Simulation summary

Task: estimate the PBEsol result for V grain-boundary diffusion in the (10-12)[1-210] symmetric tilt GB of HCP Ru (remark: the same calculation in r2SCAN missed its lab check).
Answer: segregation energy from its most stable site in bulk Ru (negative if bound) -0.42 eV

Q: What does RPBE give for Ta diffusion along the coincidence interface of Ru(0001) with Si-terminated 3C-SiC(111) (surface cell ratio 4:3, misorientation 30°, ε1 = 1.4% and ε2 = 1.4% in SiC) (remark: the same calculation in r2SCAN missed its lab check; an idealized interface)?
A: The segregation energy from its most stable site in bulk Ru (negative if bound) is -0.83 eV.